Simulation summary

At the PBEsol at r2SCAN's lattice level, interstitial O in alpha-quartz SiO2 [P3221] (charge -2, C1 symmetry) shows a minimum O-Si bond distance at the defect in the 72-site cell with one k-point of 1.670 Å.